Calculated properties

hybrid DFT (HSE06) gives rhombohedral Sc2S3 (R-3c, rhombohedral) a formation energy of -2.1 eV/atom. Experiment gives Sc2S3 (Fddd) a formation enthalpy of -1171.5 kJ/mol (298 K). r2SCAN+rVV10 gives trigonal Hf3NbC2Si2 (P3m1, trigonal) (remark: doubtful: it includes the strain energy of another functional's geometry) a formation energy of -0.8 eV/atom. DFT (LDA) gives monoclinic MgZnS2 (Cm, monoclinic) (remark: doubtful: it includes the strain energy of another functional's geometry) a formation energy of -1.2 eV/atom. r2SCAN+rVV10 predicts that Pt2Sn2MoWS12 (C2) has a formation energy of -0.5 eV/atom. WC predicts that monoclinic Pb4SSe3 (P21/m, monoclinic) (remark: doubtful: it includes the strain energy of another functional's geometry) has a formation energy of -0.5 eV/atom. PET-OMat-S (machine-learned potential) gives orthorhombic Zr5Ta3Rh (Imm2, orthorhombic) a formation energy of 0.0 eV/atom. DFT-PBEsol gives hexagonal Ca2Cu2AsSb (P-6m2, hexagonal) a formation energy of -0.7 eV/atom. DFT-PBEsol predicts that tetragonal BaIr4Ge6 (I-42m, tetragonal) has a formation energy of -0.4 eV/atom. DFT (r2SCAN) gives rhombohedral BaTl2Mo2O8 (R-3m, rhombohedral) a formation energy of -2.2 eV/atom. MACE-MPA-0 (machine-learned potential) predicts that orthorhombic Hf2ZrIrAu2Al3 (Amm2, orthorhombic) has a formation energy of -0.7 eV/atom. DFT-PBEsol predicts that orthorhombic La3Bi7 (Cmmm, orthorhombic) has a formation energy of -0.7 eV/atom. N12 gives orthorhombic Ca2Al2O5 (Ima2, orthorhombic) (remark: doubtful: it includes the strain energy of another functional's geometry) a formation energy of -3.0 eV/atom. As measured, Ca2Al2O5 (phase not stated) has a formation enthalpy of -704 kcal/mol (298 K).